Computed values

Q: What does DFT (PBEsol) give for RbAgRuCl6 in P312 (lattice fixed to that of KAgRuCl6)?
A: The magnetic moment is 0.2 μB per atom.

Task: estimate the HSE06 hybrid DFT result for Cd6Hg2Se5Te3 in P3m1.
Answer: calculated smallest direct gap 0.315 eV

Task: estimate the HSE06+D3(BJ) result for C8H7BrO2 in P-1.
Answer: calculated smallest direct gap 3.503 eV

Q: What does r2SCAN meta-GGA give for Al5N3As2 in Cm?
A: The volume is 14 Å³ per atom.

Q: What does DFT (PBEsol) give for Al5SeS4 in Immm?
A: The formation energy is -0.6 eV per atom.

Task: estimate the rVV10 result for C4H12F4O2Se2Sn2 in P-1.
Answer: hole mass (harmonic mean over directions) 2.596 m_e

Q: What does MACE-MPA-0 (machine-learned potential) give for HfPt3 in Pm-3m (lattice fixed to that of CrPt3)?
A: The longitudinal speed of sound in a polycrystal is 5.186 km/s, the transverse speed of sound in a polycrystal is 2.696 km/s and the elastic Debye temperature is 363.6 K.

Task: estimate the SevenNet-l3i5 (machine-learned potential) result for Mg2VSb3 in Cmcm.
Answer: formation energy 0.1 eV per atom

Q: What does r2SCAN meta-GGA give for Li3Sc3Pd2PtSi3 in Imm2?
A: The lattice constant a is 4.369 Å, the lattice constant b is 13.11 Å, the lattice constant c is 6.184 Å, the density is 6.074 g/cm³ and the mean distance to the nearest neighbour is 2.662 Å.

Q: What does HSE06 hybrid DFT give for W3Cr3C2N4 in P3m1 (on the lattice of Nb3Cr3C2N4)?
A: The calculated band gap is 0.0 eV.

Task: estimate the HSE06 hybrid DFT result for CuMn2Se4 in C2/m.
Answer: volume 20 Å³ per atom

Q: What does WC give for BaZnGe2O6 in R-3 (lattice fixed to that of SrZnGe2O6)?
A: The hole mass (harmonic mean over directions) is 1.681 m_e.

Q: What does HSE06 hybrid DFT give for PbCdSe2 in P4/mmm?
A: The calculated band gap is 0.0 eV.

Q: What does LAK give for Ag2CuAl4 in R3m (remark: doubtful)?
A: The density of states within about 0.2 eV of the Fermi level is 0.253 states/eV per atom.

Q: What does HSE06 hybrid DFT give for Na2BePbP2 in P3m1 ((0001)-plane biaxial strain: -2%)?
A: The calculated band gap is 0.6 eV.

Q: What does TPSS give for ZnBi2 in P-3m1 (under +1.8% shear between [1-100] and [0001])?
A: The mean Fermi velocity is 6.977 10⁵ m/s.

Q: What does DFT (PBEsol) give for Ag2Sb2SeS5 in Cm (6 GPa)?
A: The volume is 20 Å³ per atom.

Task: estimate the HSE06 hybrid DFT result for KCdCrBr6 in P312 (-1% biaxial strain in the (0001) plane).
Answer: calculated band gap 3.2 eV

Task: estimate the RPA@r2SCAN result for SrPdAs in P-6m2.
Answer: formation energy -1.0 eV per atom

Q: What does r2SCAN meta-GGA give for TiAsS4 in P2/m?
A: The density of states within about 0.2 eV of the Fermi level is 0.329 states/eV per atom.

Task: estimate the HSE06 hybrid DFT result for SrLaAgZn in Pm (Pm ordering, 50% unlike pairs).
Answer: density of states within about 0.4 eV of the Fermi level 0.764 states/eV per atom

Q: What does r2SCAN meta-GGA give for SrPt2O6 in P-31m?
A: The lattice constant a is 5.271 Å, the lattice constant c is 5.300 Å, the density is 7.472 g/cm³ and the mean distance to the nearest neighbour is 2.039 Å.

Q: What does PBEsol+SOC give for LaPt2Zn2 in I4/mmm?
A: The density of states within about 0.2 eV of the Fermi level is 0.455 states/eV per atom.

Q: What does HISS give for Ba2Li6In in P-3m1 (uniaxially strained by +1.5% along [0001]) (remark: doubtful: the k-mesh, or the interpolation on it, may be too coarse)?
A: The density of states within about 0.2 eV of the Fermi level is 0.420 states/eV per atom, the energy relative to the unstrained cell is 0.122 meV/atom and the uniaxial stress, positive in tension is 0.235 GPa.

Q: What does DFT (PBEsol) give for Ni3P2 in P4/mbm (6 GPa)?
A: The volume is 11 Å³ per atom.

Q: What does r2SCAN meta-GGA give for Sc5P4S in I4/mmm?
A: The bulk modulus is 103 GPa.

Task: estimate the r2SCAN meta-GGA result for Fe2WCSn in P4/mmm.
Answer: magnetic moment 0.8 μB per atom

Task: estimate the OFR2 result for Ir3Co in I4/mmm (+2% [001] uniaxial strain, lateral dimensions fixed).
Answer: density of states within about 0.2 eV of the Fermi level 1.130 states/eV per atom, mean Fermi velocity 4.271 10⁵ m/s, spin polarisation near the Fermi level 0.06 % and largest spin moment on one atom 1.467 μB

Task: estimate the Stillinger-Weber (force field) result for Hg2ZnSSe2 in Cmc2_1.
Answer: lowest optical phonon at the zone centre (negative if imaginary) 54.62 cm⁻¹

Q: What does PET-MAD-S 1.6 (machine-learned potential) give for MgPd5Cd2 in I4/mmm (on the lattice of MgPd5Zn2)?
A: The elastic constant C44 is 116.2 GPa, the Poisson's ratio (Hill average) is 0.377, the longitudinal speed of sound in a polycrystal is 4.924 km/s, the transverse speed of sound in a polycrystal is 2.188 km/s and the elastic Debye temperature is 300.8 K.

Q: What does MACE-MPA-0 (machine-learned potential) give for RbMgBiCl6 in P312 (3 GPa)?
A: The volume is 29 Å³ per atom.

Q: What does r2SCAN+rVV10 give for TiZrSnS6 in R3?
A: The volume is 22 Å³ per atom.